crystal, space group, system, functional, remark, result
ordered SnGe0.5Si1.5N4, Pm, -, PBEsol, doubtful, formation energy -0.47 eV per atom
PbSbO2Br (100), I4mm, t_film = 3.9 Å, PBE, -, mean distance to the nearest neighbour 2.323 Å; distance between the film's outermost nuclei 2.540 Å; shortest distance between two atoms 1.954 Å
YScTa2O8, P1, -, PBEsol, doubtful: the cell and its end members may not have kept one structure, energy of mixing from ScTaO4 and YTaO4 in the Pc structure 33.87 meV/atom
CuO (101), P4_2/mmc, t_film = 5.1 Å, PBEsol, doubtful: it includes the strain energy of another functional's geometry, surface energy 0.69 J/m²
ordered Sc0.5Al0.5N, R-3m, -, r2SCAN+D3(BJ)-ATM, -, mean electronic relative permittivity 7.147
Sb4AsTe4Br, -, "neutral antimony vacancy (site 4 of 4) in a sheet, 20-site supercell, all Δμ = 0 relative to the elemental phases", PBE, doubtful: it includes the strain energy of another functional's geometry, formation energy 1.02 eV
ordered HgTe0.75Se0.25, P-43m, -, PBEsol, -, bulk modulus 44 GPa
ordered CdSe0.5Te0.5 (11-20), R3m, t_film = 4.5 Å, PBE, -, ionization potential 5.58 eV